crystal; space group; case; functional; remark; result
amorphous SiO2 with 4.1 OH per nm²; -; "reaction O-H* + HfCl4 → O-HfCl3* + HCl at a full inhibitor layer of benzotriazole (bound by benzotriazole + OH* → C6H4N3* + H2O; 2.1 per nm²), 1.45 nm² cell, gas at 10 Pa"; transition-state theory on r2SCAN+rVV10; "not checked against measurements; one patch of a glass that a learned potential made; the slab has a lower form; with estimated vibrations"; "lg(r_net / s⁻¹) per site, competing pathways excluded, T = 150 °C 2.5; lg(r_net / s⁻¹) per site, competing pathways excluded, T = 250 °C 2.4; lg(r_net / s⁻¹) per site, competing pathways excluded, T = 350 °C 2.1"
InGaZnO4; P2/m; Si on Ga's site next to a vacancy of Zn, Ga and Zn ordered in rows, charge 0, spin 1/2, about C1 symmetry; hybrid DFT (HSE06); this charge is never the stable one; "total gallium spin population -0.01 electrons; total indium spin population 0.00 electrons; total oxygen spin population 1.01 electrons; total silicon spin population 0.00 electrons; total zinc spin population 0.01 electrons"